DFT (PBEsol) gives the (101) surface of TiNiSi2 [P4/nmm] (9.8 Å film) a density of states within about 0.2 eV of the Fermi level of 0.724 states/eV per atom.
HSE12 gives a Ta dopant on a Mo site (site 2 of 2) in MoN (molybdenum mononitride) [P6$_3$/mmc] (1 in every 16 substituted) a density of states within about 0.4 eV of the Fermi level of 0.262 states/eV per atom.
DFT (r2SCAN) predicts that the (010) Hf1 Nb11 surface [Cmmm] (d$_{slab}$ = 13.9 Å) has a surface energy of 2.22 J/m².
HISS predicts that a (010) film of Fe2P2O7 (about 12 Å thick, with Sn for the outermost Fe) (remark: doubtful) has an ionization potential of 6.70 eV.
hybrid DFT (HSE06) predicts that a Rh dopant on a Ta site in rock-salt tantalum carbide [Fm$\bar{3}$m] (1 in every 16 substituted) (remark: doubtful: it includes the strain energy of another functional's geometry) has a substitution energy of 4.04 eV.
HISS gives the (100) Pb3 S3 Se2 Sn2 surface [I4mm] (d$_{slab}$ = 8.4 Å) a calculated band gap of 1.54 eV.
DFT (r2SCAN) predicts that Hf1 Ir4 Zn2 Zr1 [I$\bar{4}$m2] has a formation energy of -0.71 eV per atom.
HSE06+D3(BJ) predicts that Cl2 S1 Sr2 [C2/m] has an elastic constant C44 of 11.18 GPa and a Poisson's ratio (Hill average) of 0.275.
DFT (r2SCAN) gives B substituting for O in cubic perovskite SrFeO3 [Pm-3m] (1 in 24) a mean distance from the doped site to its 2 nearest neighbours of 1.362 Å and a change in volume per atom of 8.754 %.
DFT-LDA gives the (100) surface of RuO$_2$ (ruthenium dioxide) [P4$_2$/mnm] (d$_{slab}$ = 4.5 Å) a density of states within about 0.2 eV of the Fermi level of 0.961 states/eV per atom.
hybrid DFT (HSE06) gives a Co dopant on a Fe site (next to 4 Fe, 3 Ni and 5 Pt) in Fe5 Ni4 Pt4 [P$\bar{1}$] (1 in every 10 substituted) (remark: doubtful: it includes the strain energy of another functional's geometry) a substitution energy of -0.01 eV.
HSEsol predicts that the (010) Au2 K1 Rb1 surface [Amm2] (d$_{slab}$ = 4.7 Å) has a calculated band gap of 0.43 eV.
hybrid DFT (HSE06) gives MgCN2 [I-42d] (remark: doubtful) a hole mass (harmonic mean over directions) of 3.293 m_e.
DFT (r2SCAN) predicts that the (100) surface of TaAs$_2$ (tantalum diarsenide) [I4/mmm] (d$_{slab}$ = 10.2 Å) has a surface energy of 1.27 J/m².
DFT (PBEsol) gives the (010) Cd3 S2 Te1 surface [Fdd2] (d$_{slab}$ = 19.2 Å) an electron affinity of 4.55 eV.
PET-OMAD-S (machine-learned potential) gives the (100) Al2 Ba1 Sn2 surface [P4/nmm] (d$_{slab}$ = 10.1 Å) a surface energy of 0.49 J/m².